Calculations on Mn at the Σ11 (113)[11̄0] STGB in bcc Mo (substituting for Mo 2.3 Å from the boundary plane, one solute atom per 0.99 nm²) with DFT (r2SCAN) (remark: this method missed its lab check) yield an energy of the segregated solute minus that of the solute on a substitutional site in bulk Mo of -0.13 eV.

Calculations on the gas-phase reaction Hf(OMe)3(OEt) → HfH(OMe)3 + MeCHO with ωB97M-V yield an imaginary frequency of the transition state (absolute value) of 81 cm⁻¹, a r‡(C···H), breaking of 2.162 Å, a r‡(Hf···O), breaking of 2.392 Å and a transition-state Hf-H bond length (bond being formed) of 1.901 Å.

With DFT (r2SCAN), we obtain for an O atom (bonded to 1 In and 3 Zn; 3.10 Å from the defect) at an O vacancy holding two H (charge +2; as one H on metal and a hydroxyl; the missing O was bonded to 3 In; nearest metals In at 2.1 Å, In at 2.2 Å, In at 2.9 Å, Zn at 3.5 Å and In at 3.6 Å) in amorphous oxide of In and Zn in the atomic ratio 1:5 (remark: not checked against measurements; a learned potential made the glass; without the cell's charged background, about 0.2 eV higher per unit of positive charge; with the core hole its sign may differ) an O 1s BE shift (initial state only) vs. mean O BE of the defect-free film of 0.30 eV and an O 1s BE shift (initial state only, same atom, defective minus pristine) of 0.01 eV.

Calculations on the exchange of a host Ni atom with a neighboring Ni vacancy in nickel disilicide (NiSi₂) [Fm3̄m, cubic] (3.81 Å jump with fractional vector 0, 0.5, 0.5) with DFT (r2SCAN) (remark: not checked against measurements; the real crystal may never be dilute in its defects; may depend on the cell's size; the jump passes through an intermediate minimum) yield an energy barrier Eb of 3.42 eV.